crystal & symmetry & case & theory & result \\
\hline
WMoC & P2$_{1}$/c & (001) slab, 6.0 Å film & LDA & WF 4.2 eV \\
NiPt$_{7}$ & P4/mmm & far pair & r²SCAN & DOS within ~0.4 eV of E$_{F}$ 1.290 states/eV per atom; spin polarisation in the vicinity of the Fermi level -25.56 %; total magnetic moment per cell 5.992 Bohr magnetons; maximum spin magnetic moment on a single atom 1.067 Bohr magnetons \\